First-principles data

Crystal  Space group  System  Functional  Remark  Result
Ga at the Si site near the SiO2-on-Al0.25Ga0.75N polar-face interfaces  -  amorphous SiO2 on Al0.25Ga0.75N(000-1) (N face), interface no. 2, 5.8 Å from the interface into the SiO2, site with 4 O nearest neighbours  TASK  one site in one model; a metastable level in HSE06; the same calculation in HSE06 missed its lab check  transition level above valence band of Al0.25Ga0.75N (0/-1) 0.14 eV
adsorbate-free TiC(100)  -  ordered monolayer of the amine C4H11N (R-NH2 → RNH2*, R = butyl), molecular coverage 3.57 nm⁻², 1 per periodic cell  rev-vdW-DF2  this kind of calculation missed its lab check  monolayer thickness (from the uncoated surface's top atom to the molecules', not counting H) 4.8 Å
an O vacancy near the interface of ZrO2/SiO2 on Si(001)  -  2.7 Å into the amorphous SiO2 from interface 3, the second interface of SiO2 with ZrO2, at a site bonded to 1 Si + 1 Zr, Fermi level at the VBM of Si, against O2 molecules  DFT-r2SCAN  one site in one model; includes a wider rearrangement of the stack; not checked against measurements  formation energy (charge +2) 6.12 eV
zircon-type ZrSiO4  -  Pt replacing Si  DFT-HSE06  spin-orbit coupling matters here, and is left out; less sure for a partly filled d or f shell; the host's gap may be too narrow  transition level above valence band (-1/-2) 3.90 eV; transition level below conduction band (-1/-2) 2.56 eV
2H-MoS2 (P63/mmc) with Sb on 1% of the S sites (3.7×10²⁰ cm⁻³)  -  bulk layered crystal, periodic array of neutral dopants, at the undoped r2SCAN+rVV10 lattice, no spin-orbit coupling  TASK on r²SCAN+rVV10 geometries  the same calculation in HSE06 missed its lab check  optical effective mass of the holes 0.813 m_e; unscreened plasma energy 0.791 eV
monoclinic HfO2  P21/c  Sc on Hf's site next to interstitial Cu, charge 0, atom: Sc with 7 O at 2.06 to 2.40 Å and 1 Cu at 2.44 Å, part of the defect  PBEsol ΔSCF on r²SCAN geometries  such values missed their lab check, which had only other elements  core-level Sc 2p binding-energy shift (relative to Sc on Hf's site at charge -1) -0.08 eV
elementary step CHCHCHCHCCHCH* → CHCHCHCHC* + C2H2* over Al/Cu-terminated η2-CuAl(001) with lattice axes ordered b < c < a  -  -  harmonic transition-state theory on RPBE//rev-vdW-DF2  the surface itself rearranges; only an estimate, as no saddle converged  log10 of the forward rate constant in s⁻¹ (200 °C) -7.0; log10 of the forward rate constant in s⁻¹ (300 °C) -3.4; log10 of the forward rate constant in s⁻¹ (400 °C) -0.8; log10 of the backward rate constant in s⁻¹ (300 °C, per site at unit coverages) -3.9
SnSSe-on-GaSe bilayer, AbbA AcB stacked, with the SnSSe layer ordered S-Sn-Se upward  -  stacking notation starts at the bottom, capitals mark anions, common in-plane lattice imposed on the layers  r²SCAN+rVV10  not checked against measurements  energy relative to AbbA BaC stacking 74.01 meV per unit cell; interlayer spacing between the facing atomic planes 3.866 Å; electrostatic potential step (vacuum above minus below) 290.2 mV
corundum (alumina)  -  complex of C replacing O and Zn replacing Al, charge +2, spin 1/2, about C1 symmetry, nucleus: C with 2 O at 1.41 to 1.42 Å, 1 Zn at 2.11 Å and 1 Al at 2.18 Å, part of the defect and with the most spin  r²SCAN on HSE06 geometries  -  net spin on the atom (in its Voronoi cell) 0.599 electrons
yttrium-doped HfO2 in the polar Pca2_1 phase, Y on 6.25% of cation sites with compensating V_O on 1.56% of O sites  -  (111) thin film, in-plane biaxial strain +3%, one Hf30Y2O63 quasirandom supercell, homogeneous ferroelectric switching along the Pbcm path in which O²⁻ penetrates the cation planes  DFT-r2SCAN  not checked against measurements  switching barrier 197.6 meV per formula unit; energy of the reversed state relative to the start, with the dopants left in place -3.3 meV per formula unit; spontaneous polarization (half the charge switched along c) 76.8 μC/cm²
V(acac)3 crystal  -  molecular crystal, space group P21/c  rev-vdW-DF2  this method missed its lab check on differences between like compounds  change in zero-point energy on sublimation -6.1 kJ/mol
amorphous Ga-Zn-O with Ga:Zn = 2:1  -  O atom (bonded to 2 Ga and 1 Zn at 1.80 to 1.99 Å) (the lower in coupling of 2 such), defect-free quenched configuration #3  DFT-r2SCAN  such values missed their lab check; a learned potential made the glass  quadrupole coupling C_Q of ¹⁷O -5.00 MHz; field-gradient asymmetry η 0.86